## orthorhombic HfZr2TiO8 (C222)
PBEsol results
lattice constant a: 5.557 Å
lattice constant b: 10.39 Å
lattice constant c: 5.563 Å
density: 5.552 g/cm³
mean distance to the nearest neighbour: 2.005 Å
shortest distance from Hf to its first shell of neighbours: 2.066 Å

## hexagonal ReSTe (P-6m2), at 8 GPa
PBEsol results
density of states within about 0.2 eV of the Fermi level: 0.777 states/eV per atom
largest spin moment on one atom: 0.000 μB